DFT results

Formula, Space group, Case, Functional, Remark, Result
InGaZnO4 (amorphous), -, "In atom (neighbours O at 2.12, 2.15, 2.24 and 2.44 Å; nearest metal Ga at 2.96 Å; 2.63 Å from the defect) with the most spin in its sphere at an O vacancy holding one H (charge 0; as H on metal; the missing O was bonded to 1 Ga and 2 Zn; nearest metals Ga at 1.7 Å, Zn at 2.1 Å, In at 2.6 Å, Zn at 3.0 Å and Zn at 3.4 Å)", LAK on r2SCAN geometries, not checked against measurements; a learned potential made the glass; the isotropic part lacks core polarization; this form is never the stable one in HSE06, a_iso(¹¹⁵In) 8037 MHz; A_min(¹¹⁵In) (hyperfine principal value of smallest magnitude) 7954 MHz; principal value of A(¹¹⁵In) with the second-largest magnitude 7958 MHz; largest-magnitude eigenvalue of the In-115 hyperfine matrix 8198 MHz
HfO2 (hafnia), P4_2/nmc, substitutional tantalum on the hafnium site (Ta_Hf), DD-RSH-CAM, this charge state isn't settled, "shortest Ta–O bond length, q = -3 2.09 angstrom; distance of the Ta atom from the lattice site, charge -3 0.50 angstrom"